PET-OMAD-S (machine-learned potential) predicts that GaAl2 in P-3m1 (-1.5% uniaxial strain along [0001]) has a lowest Γ-point phonon frequency excluding acoustic modes (imaginary reported as negative) of 89.32 cm-1.